Fr$_2$TlTaO$_4$ (Imm2) by HSE06 → theoretical band gap 4.66 eV
NaPbGaF$_6$ (P312) by r2SCAN → electron mass (in the ab plane) 0.73 m_e, electron mass (along c) 0.63 m_e
SrFe$_2$Al$_{10}$ (Cmcm) by r2SCAN → mean Bader charge (Sr) 1.21 e, mean Bader charge (Fe) -2.48 e, mean Bader charge (Al) 0.38 e
Sc2OBr2 (C2/m) by r²SCAN+rVV10 shifted to the HSE06 gap → theoretical onset above band gap 0.12 eV, onset of direct absorption at 10 per μm 1.22 eV, direct absorption at 589 nm 20 per μm, efficiency of an ideal solar cell 0.5 μm thick by direct absorption 19.2 %
Pr$_4$Mg$_7$Ge$_6$ (C2/m) by r2SCAN → plasma frequency 2.18 eV, rms Fermi velocity 3.16 ×10⁵ m/s, resistivity times mean free path 36.1 ×10⁻¹⁶ Ω m², lowest plasma frequency 1.68 eV, highest plasma frequency 2.60 eV, resistivity times mean free path along best axis 25.8 ×10⁻¹⁶ Ω m²
BaBe2Si2O7 (Pnma) by r2SCAN → electron density of states mass 0.45 m_e, effective density of conduction states at 300 K 7.6e+18 per cm³, distance to the next conduction band 0.45 eV, hole mass 8.0 m_e, hole density of states mass 11 m_e, effective density of valence states at 300 K 8.8e+20 per cm³
4H-barium ruthenate by r2SCAN → states at the Fermi level per eV per atom of its element (Ba 5d) 0.033, states at the Fermi level per eV per atom of its element (Ru 4d) 1.13, states at the Fermi level per eV per atom of its element (O 2p) 0.16
In₂UBr₄Cl₂ (C2/m) by r²SCAN+U → nearest neighbours (U–Cl) 2.59 Å, nearest neighbours (U–Br) 2.81 Å, nearest neighbours (In–Br) 3.16 Å
Bi$_2$PdZrO$_6$ (C2) by r2SCAN → electron mass (along b) 0.62 m_e, electron mass (at 2° from c) 1.0 m_e, electron mass (at 2° from the normal to the bc plane) 13 m_e
Zr8Sb (I4/mmm) by r2SCAN → electrons outside the atoms per formula unit 0.04
Y$_2$Co$_5$Ge$_4$ (Fmmm) by r2SCAN → largest spin moment within a sphere 1.54 μB
Cs6Au3BrCl2 (C2/m) by r²SCAN+rVV10 → nearest neighbours (Cs–Cl) 3.46 Å, nearest neighbours (Cs–Au) 3.53 Å, nearest neighbours (Cs–Br) 3.55 Å
SrAl$_2$As$_2$O$_7$ (R32) by r2SCAN → bulk over shear modulus 2.63, longitudinal sound speed 5.48 km/s, transverse sound speed 2.75 km/s, mean sound speed 3.09 km/s, Debye temperature 370 K, minimum lattice thermal conductivity 0.99 W/(m K)
AcMnO$_2$S (Cmcm) by r2SCAN → energy above hull 11 meV/atom, cohesive energy 5.67 eV/atom, density 6.25 g/cm³, formation energy with spin-orbit coupling -2.587 eV/atom
C$_{11}$H$_{14}$N$_2$O$_4$ (P$\bar{1}$) by r²SCAN + SOC → valence spin splitting 0.00 meV, valence spin splitting coefficient α 0.00 eV Å, conduction spin splitting 0.00 meV, conduction spin splitting coefficient α 0.00 eV Å
Na2MnGeSe4 (I-4) by r²SCAN+rVV10 → mean Bader basin volume (Na) 10.8 Å³, mean Bader basin volume (Mn) 15.4 Å³, mean Bader basin volume (Ge) 15.4 Å³, mean Bader basin volume (Se) 39.4 Å³
ZnBeSi$_2$N$_4$ (I$\bar{4}$) by r2SCAN → field gradient Vzz (Zn) 1.23 ×10²¹ V/m², field gradient's asymmetry (Zn) 0.00, quadrupole coupling size (Zn) 3.61 MHz, highest NQR line (Zn) 1.08 MHz, field gradient Vzz (Be) 0.192 ×10²¹ V/m², field gradient's asymmetry (Be) 0.00
Mn$_4$GeAs$_3$ (Pmm2) by r2SCAN → resistivity times mean free path along worst axis 16.1 ×10⁻¹⁶ Ω m², spin polarisation of current 45 %
Ti2OsPdSb2 (I-42d) by r2SCAN → quadrupole coupling size (Sb) 40.5 MHz, highest NQR line (Sb) 10.8 MHz
Y$_3$NiGa$_{10}$ (Pmmm) by r2SCAN → interband ε2 (3 eV) 20, interband ε2 (5 eV) 9.3
Mg$_{14}$NbSn (Amm2) by r2SCAN → sizes of spin moments (with spin-orbit coupling, Nb) 1.57 μB
C$_2$H$_{10}$BGa (P2$_1$2$_1$2$_1$) by r²SCAN+rVV10 → formation energy -0.11 eV/atom
Ca2Pt7CuP3 (I-4m2) by r2SCAN → bulk modulus 166 GPa
Rb$_5$Cl$_2$F$_3$ (C2/m) by r²SCAN + SOC → valence spin splitting 0.00 meV, valence spin splitting coefficient α 0.00 eV Å, conduction spin splitting 0.00 meV, conduction spin splitting coefficient α 0.00 eV Å